Simulation summary

capacitor at V = 0 (film: wurtzite AlN (0001), both electrodes: TiN (111) with Ti termination), 8 cation planes thick, rock-salt TiN strained to fit the film, abrupt single-domain model, with 2/3 N added for each outermost cation at its top interface, polarized toward the top interface
functional: PBEsol with a finer k-mesh on r2SCAN+rVV10 geometries
remark: not checked against measurements; includes any change in the interface's reconstruction
ΔE vs. the stoichiometric interface (ref. N<sub>2</sub>, 0 K, uncorrected): -2.43 eV per N added